Computed values

Cs2Se3 [Cmc21] | r2SCAN+rVV10 | crystal density: 4.51 g cm⁻³ | energy above the convex hull of competing phases: -35 meV/atom | cohesive energy of the solid: 2.95 eV per atom
SrNiRuB2 [P4/nmm] | PBEsol | V/N: 15.1 A^3/atom
Sr4Fe2Ru2O11 [I4/mmm] | r2SCAN+U | V/N: 12.9 A^3/atom
Cl1 In1 La2 S4 [Pbam, No. 55] | r2SCAN+rVV10 | formation energy per atom: -2.05 eV per atom
Au1 Ni4 Sc1 [F-43m, No. 216] | r2SCAN | G: 85 GPa | Young's modulus: 221 GPa
Ge3 Mn1 O7 [R-3, No. 148] | r2SCAN+U+rVV10 | formation energy per atom: -1.88 eV per atom
tetragonal double perovskite Ba2HoTaO6 | HSE06 (remark: 4f levels left out) | theoretical E_g: 5.09 eV
O8 P2 Pb1 Sr2 [R3m, No. 160] | r2SCAN+rVV10 | magnetic moment per atom: 0.00 Bohr magnetons per atom